With r2SCAN+rVV10, we obtain for single Sb atom on free-standing ML 1T-HfSe2 with a top-bottom Se vacancy pair at the shortest possible separation (adsorbed state, relaxed) (remark: this method missed its lab check) a magnitude of z relative to the sheet midplane of 1.82 angstrom.

With r2SCAN+rVV10, we obtain for one Se atom on free-standing monolayer h-BN with a divacancy (at the transition state for passing through) (remark: bonds of the sheet break open) a separation from the middle plane of the host sheet of 0.00 angstrom, a QTAIM charge of Se of -0.15 e, a magnetic moment in the PAW sphere of Se of 0.00 μB, a distance from the guest Se to the nearest B atom in the sheet of 1.95 angstrom, a distance from the guest Se to the nearest N atom in the sheet of 2.02 angstrom and a greatest distance by which a membrane atom is displaced of 0.61 angstrom.

Calculations on one Au atom on defect-free freestanding single-layer InSe (at the site with the largest binding energy) with r2SCAN+rVV10 yield a magnitude of z relative to the sheet midplane of 0.00 angstrom, a QTAIM charge of Au of -1.04 e, a m_Hirshfeld(Au) of 0.08 μB, a total magnetization of 1 μB and a shortest Au–In interatomic distance of 2.71 angstrom.

With r2SCAN+rVV10, we obtain for one Mg atom on defect-free freestanding single-layer GaS (TS for passing through the sheet) a magnitude of z relative to the sheet midplane of 0.08 angstrom, a QTAIM charge of Mg of 1.58 e, a m_Hirshfeld(Mg) of 0.01 μB, a total magnetization of 0 μB, a shortest Mg–S interatomic distance of 2.37 angstrom and a shortest Mg–Ga interatomic distance of 2.65 angstrom.

With r2SCAN+rVV10, we obtain for Zr (single atom) / free-standing pristine 1L 1H-MoTe2 (adsorbed state, relaxed) (remark: this method missed its lab check) a magnitude of z relative to the sheet midplane of 3.50 angstrom.

With r2SCAN+rVV10, we obtain for one Mg atom on an ideal, vacancy-free hexagonal bilayer SiO2 film (free-standing) (adsorbed state, relaxed) (remark: this method missed its lab check) a magnitude of z relative to the sheet midplane of 5.23 angstrom.

With r2SCAN+rVV10, we obtain for one Mo atom on free-standing monolayer h-BN with a divacancy (where it lands) (remark: this method missed its lab check) a magnitude of z relative to the sheet midplane of 1.02 angstrom.

Calculations on free-standing monolayer 1H-MoS2 with a 21.8°, S-S-bonded 5-7 tilt boundary and one adsorbed Fe atom (TS for passing through the sheet) with r2SCAN+rVV10 yield a magnitude of z relative to the sheet midplane of 0.78 angstrom, a QTAIM charge of Fe of 0.75 e, a m_Hirshfeld(Fe) of 2.73 μB, a total magnetization of 4 μB, a shortest Fe–S interatomic distance of 2.20 angstrom and a shortest Fe–Mo interatomic distance of 2.61 angstrom.

Calculations on one Al atom on free-standing pristine monolayer h-BN, at 2% biaxial tension (adsorbed state, relaxed) with r2SCAN+rVV10 (remark: this method missed its lab check) yield a magnitude of z relative to the sheet midplane of 2.49 angstrom.

With r2SCAN+rVV10, we obtain for one Au atom on free-standing pristine graphene, at 4% biaxial tension (at the transition state for passing through) a magnitude of z relative to the sheet midplane of 0.61 angstrom, a QTAIM charge of Au of 0.46 e, a m_Hirshfeld(Au) of 0.10 μB, a total magnetization of 1 μB, a shortest Au–C interatomic distance of 2.01 angstrom and a deformation energy, E_def, of the 2D sheet of 12.74 eV.

Calculations on one Li atom on suspended single-layer 1H-WS2 with two vertically aligned S vacancies, one per face (TS for passing through the sheet) with r2SCAN+rVV10 (remark: the path crosses beside the opening) yield a magnitude of z relative to the sheet midplane of 0.00 angstrom, a QTAIM charge of Li of 0.80 e, a m_Hirshfeld(Li) of 0.04 μB, a total magnetization of 1 μB, a shortest Li–W interatomic distance of 2.17 angstrom and a shortest Li–S interatomic distance of 2.34 angstrom.

With r2SCAN+rVV10, we obtain for K (single atom) / free-standing pristine 1L 1H-WS2 (adsorbed state, relaxed) (remark: this method missed its lab check) a magnitude of z relative to the sheet midplane of 4.04 angstrom.

Calculations on Co adatom on freestanding pristine 1H-WSe2 monolayer, biaxially stretched by 2% (adsorbed state, relaxed) with r2SCAN+rVV10 (remark: this method missed its lab check) yield a magnitude of z relative to the sheet midplane of 2.53 angstrom.

Calculations on Ag (single atom) / free-standing pristine 1L 1T-HfS2 (adsorbed state, relaxed) with r2SCAN+rVV10 (remark: this method missed its lab check) yield a magnitude of z relative to the sheet midplane of 2.97 angstrom.

Calculations on one Re atom on free-standing monolayer 1T-HfS2 with two S vacancies, one in each face and as close as they can be (at the transition state for passing through) with r2SCAN+rVV10 yield a magnitude of z relative to the sheet midplane of 0.05 angstrom, a QTAIM charge of Re of -0.55 e, a shortest Re–S interatomic distance of 2.40 angstrom, a shortest Re–Hf interatomic distance of 2.43 angstrom and a deformation energy, E_def, of the 2D sheet of 1.90 eV.

With r2SCAN+rVV10, we obtain for an Nb adatom on free-standing bicrystalline graphene with a pentagon-heptagon tilt boundary, θ = 21.8° (adsorbed state, relaxed) (remark: this method missed its lab check) a magnitude of z relative to the sheet midplane of 1.53 angstrom.

Calculations on an Mn adatom on free-standing bicrystalline graphene with a pentagon-heptagon tilt boundary, θ = 21.8° (TS for passing through the sheet) with r2SCAN+rVV10 yield a magnitude of z relative to the sheet midplane of 0.15 angstrom, a QTAIM charge of Mn of 1.19 e, a shortest Mn–C interatomic distance of 1.74 angstrom and a deformation energy, E_def, of the 2D sheet of 6.64 eV.

With r2SCAN+rVV10, we obtain for single Ti atom on freestanding graphene with an alternating N/O-substituted divacancy of 4 rim atoms (TS for passing through the sheet) a magnitude of z relative to the sheet midplane of 0.00 angstrom, a QTAIM charge of Ti of 1.50 e, a shortest Ti–N interatomic distance of 1.97 angstrom, a shortest Ti–O interatomic distance of 1.98 angstrom and a deformation energy, E_def, of the 2D sheet of 0.86 eV.

With r2SCAN+rVV10, we obtain for one Zn atom on free-standing monolayer h-BN with a single B vacancy whose 3 rim atoms are replaced by O (where it lands) (remark: this method missed its lab check) a magnitude of z relative to the sheet midplane of 2.79 angstrom.

With rev-vdW-DF2, we obtain for Sn (single atom) / free-standing pristine 1L 1H-NbS2 (adsorbed state, relaxed) (remark: the same calculation in r2SCAN+rVV10 missed its lab check) a magnitude of z relative to the sheet midplane of 3.27 angstrom.

With r2SCAN+rVV10, we obtain for single Pd atom on freestanding graphene containing a C monovacancy at 4% biaxial tension (TS for passing through the sheet) (remark: the saddle is unconfirmed) a magnitude of z relative to the sheet midplane of 0.00 angstrom, a QTAIM charge of Pd of 0.35 e, a m_Hirshfeld(Pd) of 0.00 μB, a total magnetization of 0 μB, a shortest Pd–C interatomic distance of 1.83 angstrom and a deformation energy, E_def, of the 2D sheet of 0.67 eV.

With r2SCAN+rVV10, we obtain for one K atom on free-standing graphene with a Stone-Wales defect (TS for passing through the sheet) a magnitude of z relative to the sheet midplane of 0.05 angstrom, a QTAIM charge of K of 0.74 e, a m_Hirshfeld(K) of 0.01 μB, a total magnetization of 1 μB, a shortest K–C interatomic distance of 2.18 angstrom and a deformation energy, E_def, of the 2D sheet of 9.86 eV.

With r2SCAN+rVV10, we obtain for one Pt atom on free-standing graphene with a Stone-Wales defect (where it lands) (remark: this method missed its lab check) a magnitude of z relative to the sheet midplane of 2.14 angstrom.

Calculations on Y (single atom) / free-standing pristine 1L 1T-TiS2 (adsorbed state, relaxed) with r2SCAN+rVV10 (remark: this method missed its lab check) yield a magnitude of z relative to the sheet midplane of 2.78 angstrom.